SCAN gives orthorhombic Ti3NbSi8 [Amm2, #38] an electronic DOS in a window of about ±0.4 eV centered on the Fermi energy of 0.312 states/eV per atom.
PBE predicts that monoclinic Au10SnBi [C2, #5] (uniaxial strain ∥ [100]: +0.8%) has an electronic DOS in a window of about ±0.4 eV centered on the Fermi energy of 0.315 states/eV per atom, a strain energy Es of 0.202 meV/atom and a uniaxial tensile stress (negative in compression) of 0.463 GPa.